Calculated properties

r2SCAN run on YMn3O5 (P3m1) finished: E_f = -2.51 eV atom⁻¹